Simulation summary

CH3N(C)CH2CHNC adsorbed on Al/Co-terminated CoAl(110) | optB88-vdW//rev-vdW-DF2 (remark: the same calculation in rev-vdW-DF2 missed its lab check) | formation energy taking CH4(g), NH3(g) and H2(g) as reference states 5.63 eV